Relaxed structures from a DFT study of a Ga vacancy near the interface of SiO2 on GaN(1-100)

They can include metastable forms and reference structures, such as a clean host or a free molecule. Learned potentials proposed many of the starting structures, and made any amorphous part.

A periodic cell (Ga79H4N80O70Si35, charge +2, net moment 1 μB), relaxed in HSE06:
268
Lattice="12.7344 0 0 0 10.3688 0 -0.7418 0.9081 25.2844" pbc="T T T"
N 10.936 4.701 0.44
Ga 10.96 2.742 0.642
N 4.621 4.841 0.647
Ga 10.97 7.933 0.646
Ga 1.439 8.051 0.587
N 1.51 10.044 0.608
Ga 1.466 2.805 0.687
N 7.763 4.6 0.737
N 1.438 4.752 0.674
Ga 7.779 8.02 0.691
N 10.9 9.89 0.668
Ga 4.671 2.893 0.811
Ga 4.598 8.059 0.791
N 4.679 10.016 0.83
N 7.759 9.99 0.936
Ga 7.825 2.707 1.042
Ga 12.568 0.244 1.479
Ga 12.521 5.432 1.456
N 12.567 2.192 1.618
Ga 9.385 5.361 1.552
Ga 3.014 5.492 1.581
N 9.38 7.311 1.636
N 12.594 7.382 1.584
Ga 9.405 0.22 1.739
Ga 3.041 0.284 1.675
N 3.053 2.236 1.669
Ga 6.215 5.433 1.653
N 2.962 7.43 1.666
N 6.202 7.375 1.693
Ga 6.197 0.265 1.842
N 6.184 2.203 1.882
N 9.515 2.163 1.88
Ga -0.078 2.858 3.417
N 3.011 4.823 3.432
N 12.539 4.793 3.354
Ga 12.575 8.003 3.403
N 12.564 9.992 3.384
Ga 3.064 2.872 3.466
N 6.192 4.806 3.512
N 9.393 4.774 3.452
Ga 2.982 8.028 3.485
Ga 6.185 8.001 3.519
Ga 9.373 7.963 3.457
N 3.009 9.985 3.492
Ga 6.202 2.866 3.638
N 9.382 9.948 3.556
N 6.185 9.954 3.625
Ga 9.45 2.853 3.672
Ga 1.408 0.255 4.346
N 1.469 2.203 4.33
Ga 1.391 5.448 4.325
Ga 7.802 5.424 4.398
Ga 10.985 5.434 4.37
Ga 4.579 5.454 4.402
N 1.39 7.395 4.405
N 4.57 7.396 4.428
N 7.79 7.368 4.428
N 10.991 7.405 4.362
Ga 11.008 10.449 4.399
Ga 7.79 0.228 4.464
Ga 4.57 0.251 4.455
N 4.593 2.207 4.473
N 7.855 2.187 4.551
N 11.174 2.251 4.752
N 11.19 2.448 6.079
Ga 1.398 2.869 6.111
N 1.365 4.799 6.178
N 4.554 4.801 6.243
N 10.938 4.935 6.191
Ga 10.958 7.895 6.231
Ga 1.386 8.015 6.237
N 10.926 9.913 6.233
N 1.361 9.994 6.194
Ga 4.523 2.856 6.274
Ga 7.684 2.873 6.322
N 7.753 4.79 6.258
Ga 4.541 8.023 6.263
Ga 7.73 7.973 6.26
N 4.532 9.977 6.274
N 7.724 9.959 6.282
N 12.315 2.25 6.799
N 2.897 2.203 7.13
Ga 2.945 5.444 7.137
Ga 9.382 5.406 7.139
Ga 12.498 5.434 7.112
Ga 12.509 10.484 7.124
N 6.124 2.193 7.197
Ga 6.142 5.436 7.176
N -0.175 7.407 7.206
N 2.951 7.394 7.196
N 6.132 7.381 7.177
N 9.339 7.397 7.175
Ga 9.332 10.345 7.169
Ga 2.937 10.615 7.163
Ga 6.115 10.605 7.184
Ga 12.388 2.868 8.888
N -0.261 4.792 8.949
Ga 2.902 2.851 8.956
Ga 6.094 2.852 9.023
N 2.921 4.802 8.96
N 6.131 4.797 9.005
N 9.307 4.792 8.994
Ga 6.106 8.015 9.022
Ga 9.336 7.981 9.018
N -0.251 9.995 8.962
N 2.916 9.977 8.981
N 6.105 9.966 8.991
N 9.308 9.976 9.008
Ga 9.23 2.887 9.117
Ga -0.198 8.017 9.057
Ga 2.928 8.028 9.058
N 1.255 2.19 9.756
N 4.495 2.186 9.862
N 10.853 2.2 9.855
Ga 4.514 5.446 9.89
Ga 10.905 5.42 9.942
Ga 1.334 5.457 9.889
N 7.729 7.361 9.873
N 10.933 7.373 9.945
Ga 1.341 10.592 9.921
Ga 4.503 10.593 9.92
Ga 7.676 10.621 9.898
Ga 10.907 10.608 9.909
N 7.665 2.208 9.975
Ga 7.714 5.415 9.962
N 4.515 7.394 9.98
N 1.367 7.404 10.065
Ga 1.304 2.874 11.584
Ga 4.499 2.846 11.674
N 1.313 4.831 11.684
N 4.519 4.8 11.68
Ga 7.735 8.034 11.668
N 1.336 9.936 11.73
N 4.49 9.956 11.727
N 7.68 9.979 11.679
N 10.906 9.958 11.705
Ga 10.893 2.86 11.761
N 7.745 4.777 11.81
N 10.864 4.798 11.775
Ga 10.928 8.005 11.784
Ga 7.652 2.841 11.868
Ga 4.535 8.021 11.859
Ga 1.38 8.015 12.021
N 2.873 2.221 12.466
N -0.226 2.146 12.565
N 9.301 2.146 12.62
Ga 2.933 5.41 12.649
N 6.212 7.33 12.608
N 9.291 7.424 12.645
Ga 9.287 10.579 12.596
N 6.037 2.133 12.731
Ga -0.251 5.374 12.735
Ga 6.096 5.377 12.675
Ga -0.243 10.546 12.682
Ga 6.086 10.541 12.68
Ga 2.909 10.613 12.707
Ga 9.309 5.446 12.824
N -0.276 7.325 12.896
N 3.058 7.364 13.092
H 9.367 2.416 13.604
Si 2.816 2.847 14.124
O 2.804 4.429 14.128
Si -0.027 2.757 14.213
O -0.23 4.335 14.213
O 5.927 4.389 14.182
O 6.062 9.527 14.187
O -0.263 9.613 14.243
O 9.129 9.771 14.183
H 2.824 10.266 14.185
Si 6.338 7.959 14.262
Si 9.188 8.178 14.262
Si 5.686 2.824 14.351
Si 12.122 8.078 14.518
O 9.477 5.047 14.584
O 1.436 2.265 14.725
O 4.19 2.326 14.769
O 5.175 7.059 14.925
Si 3.6 7.474 14.895
O 7.798 7.593 14.879
O 10.579 7.756 14.931
O 11.583 1.94 15.022
O 6.562 2.138 15.479
O 0.146 7.392 15.748
O 3.668 8.909 15.674
O 2.823 6.429 15.831
Si 9.351 4.714 16.16
O 7.892 4.105 16.428
Si 11.35 2.299 16.587
O 10.4 3.573 16.607
Si 7.242 2.706 16.831
O 8.22 1.483 17.138
O 0.039 2.676 17.23
O 9.545 5.875 17.262
Si 3.883 9.15 17.289
O 10.745 1.038 17.38
Si 0.08 7.572 17.378
Si 2.766 6.396 17.469
O 0.388 9.141 17.595
O 2.78 10.277 17.649
O 1.225 6.564 17.918
O 3.612 7.69 17.946
O 5.276 9.607 17.997
O 6.326 3.017 18.103
O 3.406 5.083 18.143
Si 9.341 1.079 18.186
O 11.457 7.261 18.163
Si 1.432 9.969 18.494
Si 10.093 6.535 18.628
Si 0.435 2.485 18.787
O 9.029 10.023 18.793
O 0.802 0.948 19.068
O 1.653 3.436 19.103
O 8.941 7.52 19.168
O 9.409 2.228 19.325
Si 3.099 4.024 19.34
O 4.168 2.829 19.403
Si 5.749 2.573 19.536
Si 5.635 9.853 19.589
O 11.943 2.938 19.713
O 1.846 8.99 19.686
O 6.051 1.025 19.804
Si 8.557 8.917 19.85
O 10.424 5.597 19.931
O 6.944 8.997 20.052
Si 10.604 2.395 20.407
O 4.32 9.582 20.516
O 6.402 3.394 20.778
O 3.111 4.7 20.8
Si 2.937 8.785 20.837
O 3.352 7.251 20.946
O 10.917 0.926 20.965
O 8.175 5.315 21.196
O 5.492 5.797 21.248
O 9.433 9.128 21.22
Si 9.777 5.069 21.324
O 10.113 3.491 21.48
Si 3.893 5.883 21.528
Si 6.702 4.766 21.565
O 12.078 9.002 21.783
Si 10.732 9.926 21.79
O 2.09 9.172 22.15
O 10.37 5.748 22.715
Si 0.609 9.3 22.782
O 3.522 5.781 23.12
O 0.359 10.885 23.128
O 6.713 4.651 23.197
O 10.573 10.434 23.32
O 2.686 0.935 23.863
O 5.508 11.118 23.916
O 8.268 11.055 23.851
O 8.303 6.582 23.989
Si 9.909 6.451 24.1
O 0.578 8.438 24.15
O 5.679 6.806 24.181
Si 9.8 1.044 24.298
Si 1.143 1.303 24.258
Si 6.935 5.82 24.273
O 10.145 2.604 24.432
O 0.813 2.859 24.382
Si 4.083 6.614 24.366
O 10.473 7.906 24.386
Si 4.096 1.325 24.507
O 3.52 8.091 24.527
H 7.079 8.745 24.462
Si 6.935 1.199 24.58
O 4.179 2.914 24.568
O 7.104 2.761 24.765
H 0.727 5.988 24.99

A periodic cell (Ga79H4N80O70Si35, charge +1), relaxed in HSE06:
268
Lattice="12.7344 0 0 0 10.3688 0 -0.7418 0.9081 25.2844" pbc="T T T"
N 10.901 4.701 0.412
Ga 10.917 2.731 0.583
N 4.582 4.838 0.628
Ga 10.941 7.938 0.641
Ga 1.406 8.047 0.591
N 10.862 9.892 0.648
N 1.476 10.036 0.593
Ga 1.429 2.799 0.652
N 7.718 4.609 0.696
N 1.411 4.751 0.651
Ga 7.742 8.02 0.688
Ga 4.605 2.882 0.79
Ga 4.559 8.058 0.796
N 4.632 10.012 0.823
Ga 7.736 2.7 0.934
N 7.708 9.989 0.906
Ga 12.495 5.431 1.433
Ga 12.535 0.237 1.478
N 12.536 2.191 1.544
Ga 9.34 5.368 1.517
Ga 6.175 5.429 1.642
Ga 2.978 5.485 1.582
N 9.35 7.312 1.62
N 12.559 7.377 1.578
Ga 9.357 0.211 1.716
Ga 2.997 0.283 1.678
N 2.993 2.235 1.672
N 9.418 2.159 1.732
N 2.927 7.424 1.67
N 6.166 7.372 1.685
Ga 6.154 0.267 1.829
N 6.122 2.207 1.829
N 12.521 4.796 3.329
Ga 12.573 2.847 3.364
N 2.977 4.813 3.428
N 9.343 4.789 3.409
Ga 12.552 8.005 3.405
N 12.544 9.964 3.364
Ga 2.985 2.858 3.483
Ga 9.332 2.856 3.518
N 6.157 4.805 3.49
Ga 2.951 8.03 3.492
Ga 6.159 8.005 3.516
Ga 9.344 7.97 3.45
N 9.35 9.924 3.522
N 2.973 9.988 3.492
Ga 6.144 2.858 3.595
N 6.153 9.954 3.607
N 10.976 2.108 4.178
Ga 1.364 5.441 4.327
Ga 10.953 5.436 4.271
Ga 1.362 0.247 4.361
Ga 7.772 0.225 4.449
Ga 10.974 0.169 4.368
N 1.369 2.21 4.365
N 7.773 2.192 4.449
Ga 4.551 5.449 4.395
Ga 7.763 5.437 4.384
N 1.364 7.384 4.408
N 4.544 7.393 4.424
N 7.764 7.373 4.419
N 10.964 7.384 4.375
Ga 4.544 0.248 4.453
N 4.541 2.205 4.455
Ga 1.392 2.861 6.178
Ga 7.721 2.858 6.247
N 1.367 4.801 6.184
N 4.557 4.798 6.234
N 7.754 4.795 6.229
N 10.934 5.049 6.185
Ga 1.384 8.016 6.242
Ga 10.957 7.99 6.232
N 1.372 9.968 6.203
N 10.951 9.968 6.219
Ga 4.547 2.846 6.268
Ga 4.546 8.021 6.265
Ga 7.746 8.008 6.255
N 4.544 9.972 6.271
N 7.754 9.957 6.271
N 2.946 2.198 7.144
Ga 2.96 5.437 7.142
N 6.149 2.197 7.17
Ga -0.171 5.442 7.174
Ga 6.15 5.433 7.159
Ga 9.307 5.433 7.187
N -0.19 7.394 7.208
N 2.955 7.386 7.202
N 6.145 7.38 7.17
N 9.359 7.385 7.164
Ga -0.204 10.549 7.16
Ga 9.363 10.55 7.162
Ga 2.947 10.608 7.162
Ga 6.146 10.605 7.165
N -0.038 2.119 7.258
N 9.14 2.11 7.324
Ga 2.953 2.837 8.973
Ga 6.154 2.841 9.004
Ga -0.248 2.861 9.033
N -0.228 4.801 8.997
N 2.948 4.795 8.969
N 6.165 4.793 8.994
N 9.347 4.792 9.011
Ga 6.137 8.017 9.013
Ga 9.366 8.011 9.009
N -0.213 9.958 8.998
N 2.948 9.972 8.989
N 6.142 9.968 8.984
N 9.351 9.963 9
Ga 9.332 2.858 9.1
Ga -0.18 8.013 9.077
Ga 2.954 8.026 9.062
N 1.36 2.178 9.865
N 4.555 2.185 9.869
Ga 4.551 5.44 9.884
Ga 1.375 5.457 9.923
N 7.758 7.358 9.867
Ga 1.375 10.577 9.945
Ga 4.544 10.592 9.913
Ga 7.73 10.62 9.885
Ga 10.941 10.603 9.923
N 7.722 2.211 9.975
N 10.925 2.202 9.961
Ga 7.751 5.409 9.958
Ga 10.925 5.424 9.971
N 4.546 7.39 9.98
N 10.95 7.369 9.961
N 1.4 7.399 10.083
Ga 4.546 2.842 11.675
Ga 1.371 2.869 11.655
N 1.355 4.83 11.722
N 4.555 4.799 11.681
Ga 7.767 8.033 11.657
N 4.526 9.955 11.727
N 7.716 9.977 11.678
N 10.943 9.954 11.732
Ga 7.699 2.833 11.846
Ga 10.935 2.849 11.812
N 7.78 4.774 11.807
N 10.901 4.795 11.81
Ga 10.955 8.006 11.791
N 1.379 9.93 11.762
Ga 4.569 8.021 11.854
Ga 1.41 8.011 12.032
N 2.944 2.22 12.522
N -0.168 2.144 12.62
N 6.244 7.329 12.61
Ga 9.318 10.578 12.604
N 6.079 2.133 12.731
N 9.329 2.144 12.655
Ga 2.98 5.408 12.665
Ga 6.136 5.375 12.665
N 9.315 7.421 12.653
Ga -0.206 10.543 12.704
Ga 6.126 10.54 12.673
Ga 2.956 10.61 12.723
Ga -0.217 5.369 12.763
Ga 9.335 5.442 12.826
N -0.246 7.321 12.912
N 3.096 7.364 13.104
H 9.358 2.408 13.64
Si 2.886 2.853 14.169
O 2.875 4.436 14.155
O 5.975 4.396 14.182
O 6.089 9.527 14.186
O 9.152 9.769 14.193
H 2.88 10.267 14.203
Si 0.033 2.756 14.257
Si 5.745 2.829 14.342
O -0.188 4.335 14.253
Si 6.367 7.959 14.26
Si 9.211 8.177 14.263
O -0.23 9.608 14.269
Si 12.145 8.074 14.524
O 9.461 5.036 14.594
O 1.502 2.288 14.783
O 4.262 2.341 14.821
O 5.205 7.064 14.937
Si 3.631 7.476 14.894
O 7.823 7.594 14.889
O 10.6 7.753 14.937
O 11.641 1.928 15.056
O 6.657 2.147 15.446
O 3.695 8.909 15.683
O 2.845 6.442 15.843
O 0.157 7.38 15.762
Si 9.351 4.713 16.168
O 7.891 4.134 16.5
Si 11.359 2.298 16.602
O 10.377 3.545 16.598
Si 7.264 2.704 16.832
O 8.244 1.486 17.148
O 0.027 2.721 17.262
O 9.597 5.878 17.255
Si 3.897 9.157 17.292
O 10.77 1.035 17.407
Si 0.094 7.581 17.384
Si 2.782 6.408 17.476
O 0.399 9.155 17.585
O 2.792 10.286 17.646
O 1.242 6.58 17.932
O 3.627 7.701 17.96
O 5.283 9.621 18.01
O 6.3 2.965 18.08
Si 9.359 1.078 18.198
O 3.416 5.091 18.153
O 11.477 7.281 18.189
Si 1.439 9.984 18.483
Si 10.112 6.541 18.628
Si 0.434 2.503 18.809
O 9.03 10.024 18.8
O 0.814 0.964 19.059
O 1.646 3.461 19.117
O 8.941 7.517 19.149
O 9.417 2.231 19.333
Si 3.103 4.024 19.34
O 4.153 2.813 19.388
Si 5.735 2.562 19.527
Si 5.63 9.85 19.604
O 1.842 9.008 19.68
O 6.04 1.021 19.84
O 11.952 2.934 19.757
Si 8.554 8.907 19.844
O 10.43 5.601 19.932
O 6.942 8.989 20.051
Si 10.602 2.391 20.426
O 4.316 9.565 20.527
O 6.384 3.416 20.748
O 3.128 4.681 20.806
Si 2.922 8.777 20.834
O 3.319 7.236 20.915
O 10.902 0.914 20.968
O 8.166 5.322 21.163
O 5.482 5.822 21.228
O 9.424 9.107 21.215
Si 9.766 5.074 21.318
O 10.097 3.496 21.484
Si 6.691 4.785 21.54
Si 3.884 5.888 21.521
O 12.059 8.983 21.777
Si 10.718 9.91 21.79
O 2.067 9.146 22.145
O 10.346 5.758 22.706
Si 0.587 9.282 22.782
O 3.494 5.793 23.105
O 0.325 10.867 23.114
O 6.702 4.681 23.169
O 10.537 10.416 23.313
O 2.645 0.89 23.843
O 8.224 11.035 23.832
O 5.444 11.074 23.892
O 8.276 6.61 23.96
Si 9.881 6.463 24.091
O 5.637 6.826 24.142
O 0.556 8.425 24.149
Si 1.111 1.285 24.246
Si 6.903 5.856 24.244
Si 9.756 1.031 24.281
O 0.808 2.848 24.347
O 10.098 2.593 24.369
Si 4.045 6.623 24.36
O 10.452 7.914 24.375
Si 6.875 1.168 24.543
Si 4.045 1.302 24.495
O 4.096 2.894 24.543
O 3.479 8.097 24.524
H 7.044 8.737 24.459
O 6.982 2.739 24.664
H 0.707 6.001 24.973

A periodic cell (Ga79H4N80O70Si35, net moment 3 μB), relaxed in HSE06:
268
Lattice="12.7344 0 0 0 10.3688 0 -0.7418 0.9081 25.2844" pbc="T T T"
N 10.899 4.702 0.418
Ga 10.912 2.727 0.602
N 4.58 4.837 0.631
Ga 1.399 8.046 0.603
N 1.47 10.036 0.601
Ga 1.419 2.796 0.674
N 7.716 4.609 0.7
N 1.406 4.749 0.662
Ga 10.937 7.936 0.655
Ga 7.742 8.018 0.699
N 10.857 9.89 0.654
Ga 4.602 2.879 0.8
Ga 4.556 8.056 0.805
N 4.628 10.011 0.83
Ga 7.737 2.697 0.946
N 7.704 9.987 0.911
Ga 12.528 0.238 1.5
Ga 9.34 5.362 1.538
Ga 12.492 5.425 1.458
N 12.529 2.189 1.56
Ga 2.974 5.481 1.593
N 9.346 7.309 1.625
N 12.557 7.375 1.583
Ga 9.354 0.213 1.732
Ga 2.993 0.282 1.691
N 2.991 2.233 1.678
N 9.409 2.159 1.735
Ga 6.174 5.426 1.653
N 2.924 7.422 1.672
N 6.163 7.369 1.688
Ga 6.152 0.267 1.839
N 6.118 2.205 1.833
N 12.519 4.788 3.337
Ga 12.551 2.836 3.4
N 2.977 4.81 3.432
N 9.343 4.778 3.413
Ga 12.541 8 3.419
N 12.538 9.96 3.372
Ga 9.353 2.839 3.541
Ga 2.979 2.854 3.496
N 6.155 4.801 3.493
Ga 2.946 8.025 3.501
Ga 6.16 7.999 3.525
Ga 9.35 7.964 3.464
N 9.351 9.918 3.528
N 2.971 9.982 3.497
Ga 6.148 2.852 3.605
N 6.151 9.948 3.611
N 10.976 2.112 4.23
Ga 1.359 5.432 4.337
Ga 10.952 5.405 4.315
Ga 1.357 0.244 4.369
Ga 10.97 0.187 4.392
N 1.372 2.203 4.367
N 7.771 2.184 4.447
Ga 4.55 5.443 4.4
Ga 7.768 5.425 4.392
N 1.362 7.378 4.411
N 4.542 7.388 4.425
N 7.763 7.364 4.421
N 10.962 7.365 4.376
Ga 4.542 0.245 4.459
Ga 7.773 0.221 4.456
N 4.541 2.201 4.455
Ga 1.353 2.846 6.191
N 1.37 4.793 6.185
N 4.557 4.794 6.236
N 7.752 4.785 6.23
N 10.936 4.968 6.191
Ga 1.373 8.012 6.248
Ga 10.956 7.972 6.235
N 10.948 9.937 6.222
N 1.365 9.965 6.206
Ga 4.546 2.841 6.271
Ga 7.758 2.841 6.257
Ga 4.545 8.018 6.267
Ga 7.755 8.002 6.26
N 4.543 9.968 6.274
N 7.757 9.95 6.274
N 2.943 2.196 7.139
Ga 2.953 5.43 7.138
Ga 12.512 10.584 7.148
N -0.097 2.135 7.222
N 6.152 2.195 7.162
Ga -0.198 5.408 7.158
Ga 6.158 5.425 7.154
Ga 9.336 5.397 7.168
N -0.19 7.373 7.208
N 2.953 7.382 7.201
N 6.144 7.374 7.168
N 9.357 7.363 7.163
Ga 2.939 10.61 7.158
Ga 6.152 10.605 7.16
Ga 9.374 10.58 7.153
N 9.197 2.123 7.287
Ga -0.253 2.845 8.988
Ga 2.947 2.832 8.963
Ga 6.162 2.835 8.993
N -0.225 4.792 8.998
N 2.949 4.791 8.969
N 6.166 4.789 8.993
N 9.348 4.783 9.01
Ga 6.139 8.014 9.006
Ga 9.367 8.006 8.992
N -0.213 9.955 8.99
N 2.948 9.969 8.987
N 6.142 9.964 8.982
N 9.352 9.958 8.994
Ga 9.345 2.842 9.053
Ga -0.182 8.01 9.06
Ga 2.952 8.023 9.056
N 1.357 2.178 9.862
N 4.556 2.184 9.863
Ga 4.552 5.436 9.874
Ga 7.759 5.402 9.943
Ga 1.369 5.451 9.911
N 7.758 7.354 9.863
Ga 1.369 10.58 9.93
Ga 4.545 10.591 9.903
Ga 7.737 10.621 9.871
Ga 10.941 10.602 9.91
N 7.729 2.209 9.968
N 10.927 2.196 9.957
Ga 10.926 5.414 9.956
N 4.546 7.387 9.977
N 10.951 7.363 9.955
N 1.399 7.395 10.08
Ga 1.37 2.868 11.639
Ga 7.768 8.033 11.645
Ga 4.547 2.842 11.663
N 1.357 4.831 11.719
N 4.556 4.799 11.677
N 4.527 9.955 11.722
N 7.717 9.976 11.671
N 10.944 9.951 11.726
Ga 7.705 2.831 11.826
Ga 10.936 2.846 11.791
N 7.782 4.773 11.804
N 10.902 4.794 11.808
Ga 4.571 8.021 11.842
Ga 10.954 8.004 11.775
N 1.379 9.93 11.754
Ga 1.407 8.011 12.013
N 2.944 2.223 12.517
N -0.168 2.144 12.617
N 9.331 2.144 12.648
N 6.245 7.33 12.606
N 9.316 7.42 12.647
Ga 9.32 10.579 12.591
N 6.082 2.135 12.726
Ga 2.98 5.407 12.655
Ga 6.139 5.373 12.653
Ga -0.206 10.543 12.691
Ga 6.128 10.542 12.66
Ga 2.955 10.611 12.711
Ga -0.217 5.367 12.752
Ga 9.338 5.441 12.814
N -0.246 7.322 12.906
N 3.099 7.365 13.101
H 9.36 2.409 13.632
Si 0.036 2.759 14.246
Si 2.889 2.856 14.159
O 2.88 4.44 14.152
O 5.976 4.401 14.179
O 6.091 9.531 14.181
O 9.155 9.771 14.186
H 2.88 10.274 14.193
Si 5.746 2.832 14.33
O -0.186 4.338 14.25
Si 6.37 7.963 14.25
Si 9.213 8.179 14.252
O -0.23 9.612 14.264
Si 12.145 8.076 14.51
O 9.461 5.046 14.593
O 1.504 2.295 14.781
O 4.264 2.345 14.817
O 5.208 7.074 14.938
Si 3.633 7.48 14.88
O 7.825 7.6 14.885
O 10.601 7.756 14.933
O 11.647 1.933 15.058
O 6.657 2.157 15.444
O 3.69 8.912 15.678
O 2.848 6.448 15.836
O 0.156 7.386 15.756
Si 9.354 4.723 16.163
O 7.894 4.147 16.503
Si 11.362 2.308 16.598
O 10.379 3.555 16.598
Si 7.261 2.719 16.827
O 8.239 1.501 17.155
O 0.027 2.729 17.269
O 9.6 5.884 17.258
Si 3.898 9.159 17.284
O 10.768 1.047 17.406
Si 0.095 7.587 17.374
Si 2.784 6.413 17.466
O 0.402 9.16 17.581
O 2.796 10.289 17.646
O 1.244 6.586 17.924
O 3.629 7.704 17.957
O 5.284 9.625 18.004
O 6.294 2.982 18.075
O 3.414 5.095 18.147
Si 9.359 1.095 18.199
O 11.481 7.288 18.187
Si 1.443 9.985 18.481
Si 10.115 6.551 18.628
Si 0.436 2.505 18.812
O 9.029 10.042 18.805
O 0.816 0.965 19.059
O 1.652 3.459 19.119
O 8.945 7.532 19.143
O 9.423 2.249 19.332
Si 3.104 4.037 19.341
O 4.159 2.83 19.401
Si 5.741 2.575 19.525
Si 5.63 9.86 19.597
O 1.846 9.007 19.676
O 6.044 1.031 19.827
O 11.961 2.938 19.767
Si 8.555 8.92 19.844
O 10.432 5.618 19.937
O 6.941 8.999 20.047
Si 10.604 2.402 20.431
O 4.314 9.584 20.52
O 6.4 3.421 20.746
O 3.116 4.705 20.801
Si 2.924 8.791 20.837
O 3.338 7.256 20.927
O 10.895 0.922 20.969
O 8.168 5.333 21.162
O 5.482 5.817 21.228
O 9.423 9.116 21.215
Si 9.769 5.089 21.325
O 10.101 3.51 21.484
Si 6.697 4.789 21.546
Si 3.885 5.897 21.53
O 12.058 8.996 21.78
Si 10.714 9.92 21.798
O 2.062 9.163 22.14
O 10.349 5.768 22.712
Si 0.585 9.296 22.789
O 3.49 5.796 23.108
O 0.32 10.88 23.119
O 6.709 4.68 23.17
O 10.53 10.426 23.316
O 8.218 11.041 23.837
O 2.638 0.89 23.852
O 5.437 11.073 23.897
O 8.275 6.606 23.957
Si 9.88 6.464 24.107
O 5.636 6.817 24.135
O 0.558 8.435 24.151
Si 9.749 1.034 24.296
Si 1.106 1.289 24.263
Si 6.905 5.853 24.255
O 10.091 2.597 24.376
O 0.804 2.852 24.36
Si 4.046 6.621 24.369
O 10.444 7.92 24.378
Si 4.039 1.301 24.506
O 4.085 2.893 24.547
O 3.485 8.098 24.525
H 7.038 8.734 24.469
Si 6.868 1.169 24.554
O 6.963 2.74 24.669
H 0.699 5.997 24.983
